According to PET-OMAD-S (machine-learned potential), CsCl-type ScRu has a longitudinal acoustic velocity (polycrystalline average) of 5.190 km s⁻¹, a transverse acoustic velocity vT in polycrystalline form of 2.525 km s⁻¹ and an elastic Debye temperature θD of 336.3 K.
At the GGA-PBEsol level, Rh3MgIn2 (space group P-3m1) shows a longitudinal acoustic velocity (polycrystalline average) of 5.199 km s⁻¹, a transverse acoustic velocity vT in polycrystalline form of 2.816 km s⁻¹ and an elastic Debye temperature θD of 373.8 K.
According to GGA-PBEsol, VMoGe4 (space group Cmmm) has a longitudinal acoustic velocity (polycrystalline average) of 6.346 km s⁻¹, a transverse acoustic velocity vT in polycrystalline form of 3.923 km s⁻¹ and an elastic Debye temperature θD of 527.3 K.
According to r²SCAN, L12 TiNi3 (space group Pm-3m) has a longitudinal acoustic velocity (polycrystalline average) of 6.572 km s⁻¹, a transverse acoustic velocity vT in polycrystalline form of 3.600 km s⁻¹ and an elastic Debye temperature θD of 530.8 K.
According to PET-OMat-S (machine-learned potential), half-Heusler ZrRuTe has a longitudinal acoustic velocity (polycrystalline average) of 4.991 km s⁻¹, a transverse acoustic velocity vT in polycrystalline form of 2.849 km s⁻¹ and an elastic Debye temperature θD of 341.6 K.
According to GGA-PBEsol, orthorhombic LaAuInGa2 (space group Imm2) has a longitudinal acoustic velocity (polycrystalline average) of 3.796 km s⁻¹, a transverse acoustic velocity vT in polycrystalline form of 1.964 km s⁻¹ and an elastic Debye temperature θD of 235.1 K.
At the GFN1-xTB (tight binding) level, cubic Ir7Cu (space group Fm-3m) shows a longitudinal acoustic velocity (polycrystalline average) of 4.022 km s⁻¹, a transverse acoustic velocity vT in polycrystalline form of 2.188 km s⁻¹ and an elastic Debye temperature θD of 294.7 K.
According to HSE, rhombohedral Cs2Rb2BeAsP (space group R3m) has a longitudinal acoustic velocity (polycrystalline average) of 2.605 km s⁻¹, a transverse acoustic velocity vT in polycrystalline form of 1.312 km s⁻¹ and an elastic Debye temperature θD of 128.0 K.
At the GGA-PBEsol level, monoclinic ScBi3As4O16 (space group P2) shows a longitudinal acoustic velocity (polycrystalline average) of 5.271 km s⁻¹, a transverse acoustic velocity vT in polycrystalline form of 2.613 km s⁻¹ and an elastic Debye temperature θD of 376.8 K.
According to PET-MAD-S 1.6 (machine-learned potential), cubic K2CaMgF6 (space group Fm-3m) has a longitudinal acoustic velocity (polycrystalline average) of 6.042 km s⁻¹, a transverse acoustic velocity vT in polycrystalline form of 3.308 km s⁻¹ and an elastic Debye temperature θD of 448.7 K.
According to r²SCAN, orthorhombic Pt3Pd3Ag3InGa2 (space group Cmm2) has a longitudinal acoustic velocity (polycrystalline average) of 4.068 km s⁻¹, a transverse acoustic velocity vT in polycrystalline form of 1.880 km s⁻¹ and an elastic Debye temperature θD of 251.2 K.
At the GGA-PBEsol level, Al3Ga2N4P (space group Imm2) shows a longitudinal acoustic velocity (polycrystalline average) of 8.187 km s⁻¹, a transverse acoustic velocity vT in polycrystalline form of 4.645 km s⁻¹ and an elastic Debye temperature θD of 666.7 K.